DFT (r2SCAN) predicts that ZnTe (F-43m) with Cu on 3.12% of the Zn sites (5.6×10²⁰ cm⁻³) (periodic array of neutral dopants, at the undoped r2SCAN+rVV10 lattice, no spin-orbit coupling) (remark: not checked against measurements) has a number of mobile holes per impurity atom of 1.
r2SCAN-D4/SMD//B3LYP-D4 gives the aqueous cleavage of the Si-Si bond of SiHF-Si on an edge of a ten-atom silicon cage capped with H, as on a (100) face (a cluster model of silicon), by water (helped by NH3) (3 additional explicit water molecules, 1 M etchant, associative mechanism) (remark: this method missed its lab check; no saddle was found, so a constrained structure stands in for it) a G_rel of the second TS (Si–Si bond rupture, 25 °C, zero at the isolated reactants) of 25.9 kJ mol⁻¹.
HSE06 (partly with r2SCAN force constants) + T-matrix and Boltzmann transport predicts that Sb_{Se} in zinc-blende ZnSe (q = -1, without phonon-carrier scattering) (remark: the same calculation in r2SCAN missed its lab check on dopants that give free carriers; the defect's scattering is probably a little low; the change in the bonds probably reaches beyond the atoms calculated) has a lattice thermal conductivity at 300 K for a defect concentration of 1 × 10¹⁷ cm⁻³ of 17.5 W/(m K), a phonon thermal conductivity at 300 K and a defect density of 1 × 10¹⁸ cm⁻³ of 17.5 W/(m K), a lattice thermal conductivity (LTC) with 1 × 10^19 defects/cm^3 at T = 300 K of 17.2 W/(m K), a k_ph (300 K, defect conc. 1e20 cm⁻³) of 15.0 W/(m K) and a k_L (300 K, defect conc. 1e21 cm⁻³) of 9.16 W/(m K).
hybrid DFT (HSE06) gives an In dangling bond (backed by two P and one O) with Si in place of the In near the interface of Al2O3 on In-terminated InP(001) (0.3 Å into the InP from interface 2, the lower cation-terminated (001) face of InP against Al2O3) (remark: one site in one model; one charge is only metastable; the defect moves or rebonds away from this site; a nearby site is lower; a lower state of another sort isn't counted; this method missed its lab check) a thermodynamic charge-state transition energy (+1/0) from the valence band top of InP of 3.00 eV.
r2SCAN+rVV10 predicts that the etch step (*N)2SiF2 + HCl(g) + H2O(g) → (*N)SiClF2 + *NH + H2O(g) (HCl breaking the Si-N back bond, with H2O as the proton's relay; once the site has reacted with 1 HF; the site also has a dative bond to *NH2) on β-Si3N4(0001) with a mixed termination of 6.0 NH2 nm⁻² and 6.0 NH nm⁻² (1.50 nm² surface cell) (remark: a lower adsorbed state, with the proton already passed, may exist) has a ZPVE correction to ΔE_coads of the two molecules in the pre-reaction state of 0.14 eV.
r2SCAN+rVV10 predicts that the reaction SiH3(NiPr2) → SiH3* + NiPr2* (dissociative adsorption) on clean copper (111) surface (0.88 nm² surface cell) has a ΔE_ZPE of the intrinsic activation barrier (adsorbed state → TS) of -0.06 eV, a ZPE correction to the transition state energy, referenced to the separated reactants of -0.13 eV, a ZPE contribution to the adsorption energy of the precursor state before reaction of -0.07 eV and a ΔZPE of reaction (separated reactants → product) of -0.15 eV.
HSE06 on r2SCAN geometries predicts that a Zn atom (bonded to 4 O; 2.75 Å from the defect) at an O vacancy (charge 0; the missing O was bonded to 1 In, 1 Ga and 2 Zn; nearest metals Zn at 1.6 Å, Zn at 1.7 Å, In at 2.2 Å, Ga at 2.4 Å and Zn at 2.8 Å) in amorphous phase of In-Ga-Zn-O with 1:3:6 cation stoichiometry (remark: such values missed their lab check; a learned potential made the glass) has a C_Q(⁶⁷Zn) of 29.1 MHz.
r2SCAN+rVV10//rev-vdW-DF2 gives the reaction Ru(CH2CHCH2)2(cod)* → Ru(CH2CHCH2)(cod)* + CH2CHCH2* on Ru(0001) precovered with 1.9 CH2CHCH2 per nm² (1.59 nm² cell, cod: 1,5-cyclooctadiene) (remark: the same calculation in rev-vdW-DF2 missed its lab check on clean surfaces' barriers; the path may rise further; a lower path may have been missed; any barrier to entering the layer is left out; only an estimate, as no saddle converged) a transition-state energy relative to the gas-phase reactant of -1.33 eV.
DFT (r2SCAN) gives an Be atom inserted into amorphous Ni55W45 (atom relaxed after insertion at the largest voids, unweighted mean over sites) (remark: a learned potential made the glass) a Be magmom, relaxed site of 0 Bohr magnetons and a first-neighbour distance of the Be atom at its local energy minimum of 2.06 angstrom.
HISS predicts that an O vacancy with added F near the interface of amorphous HfO2 on monolayer WS2 (1.1 Å into the amorphous HfO2 from interface 1) (remark: one site in one model; the defect moves or rebonds away from this site; a lower structure may be missing; not checked against measurements) has a binding energy relative to a free F atom, positive if bound, Fermi level at the valence-band top of 1L WS2 of 3.52 eV, an energy released on binding a free F atom, Fermi level at the middle of the monolayer WS2 band gap of 4.60 eV and a binding energy of F relative to the free atom (positive = bound), Fermi energy at the conduction band edge of monolayer WS2 of 5.68 eV.
DFT (r2SCAN) predicts that Si3Ge (P-4m2) with Sn on 0.521% of the Si sites (1.9×10²⁰ cm⁻³) (ordered alloy, periodic array of neutral dopants, site beside 2 Si and 2 Ge, at the undoped r2SCAN lattice, a competing form, moved to the site beside 4 Si, site symmetry -42m) (remark: not checked against measurements) has an energy relative to the favoured configuration with site symmetry mm2 of 0.09 eV, an average Sn nearest-neighbor distance of 2.539 angstrom and a displacement of the Sn atom from its ideal lattice site of 0.00 angstrom.
ωB97X-D3(BJ) predicts that an intermediate of the gas-phase ligand exchange ScCp2Cl + AlH3 → ScHCpCl + AlH2Cp (total spin 0, having both the existing and the new bonds) has a length of the Sc–C bond that is cleaved in the reaction of 2.48 angstrom, a Mayer bond order of the reaction's scissile Sc–C bond of 1.42, a length of the Al–H bond that is cleaved in the reaction of 1.64 angstrom, a Mayer bond order of the reaction's scissile Al–H bond of 0.59, a Sc–H separation for the bond created by the reaction of 1.96 angstrom and a scandium-hydrogen bond order from Mayer analysis for the bond that the reaction forms of 0.36.